{"compound": "ZnInGaO4", "space_group": "R3m, no. 160", "system": "scandium-on-zinc substitution (ScZn), ordered structure, +1 charge state", "method": "r²SCAN", "off-centre shift of scandium relative to the lattice site [Å]": 0.07}
{"compound": "O-deficient t-HfO2 (P42/nmc) with 1.56% of O sites vacant and uncompensated", "system": "lattice-matched to the (001) plane of the polar phase at 0% biaxial strain, in its own lowest-energy orientation, Hf32O63 supercell", "method": "PBEsol", "remark": "the same calculation in r2SCAN+rVV10 missed its lab check; functionals disagree widely", "⟨ε^S⟩, static relative permittivity": 97.5, "out-of-plane static permittivity at fixed strain, fourfold axis in plane": 141.2, "lowest eigenvalue of the clamped static dielectric tensor": 17.8, "intermediate principal static dielectric constant at constant strain": 133.5, "highest principal static relative permittivity at constant strain": 141.2}
{"compound": "wurtzite AlN", "system": "oxygen–vacancy complex (ON–VN), charge -1, spin 1/2, about Cs symmetry, nucleus: Al with 4 N at 1.86 to 1.90 Å, 5.2 Å from the atom with the most spin, mean of 2 alike", "method": "HSE06", "remark": "the isotropic part lacks core polarization", "isotropic ²⁷Al HFCC [MHz]": 25.6, "axial hyperfine coupling constant b of ²⁷Al with A∥ = a + 2b [MHz]": 1.64}
{"compound": "substitutional C at the Ta site 3.3 Å below the Si-terminated TaSi2(10-12) surface", "system": "off-site relaxation of C", "method": "BEEF-vdW on rescaled rev-vdW-DF2 geometries", "remark": "the same calculation in rev-vdW-DF2 missed its lab check on pure metals; a host atom moved far off its site; reference state: a host atom moved far off its site; reference state: metastable, as the impurity lies lower away from the site", "impurity segregation energy, E(this site) − E(same site type 4.2 Å deep) [eV]": -0.99}